Crystal  Space group  Theory  Result
NaAu3S2  R-3m  HSE06  theoretical least direct gap 3.44 eV
NaNi2P2  P4/mmm  r²SCAN+rVV10  volume 13.5 Å³/atom
Co2Be7Si2  Pm  PBE  density 4.04 g/cm³; energy above competing phases 39 meV/atom; cohesive energy 4.31 eV/atom; states at Fermi level 0.10 per eV per atom
Mn2AlNbO6  R3  r²SCAN+U  volume 10.9 Å³/atom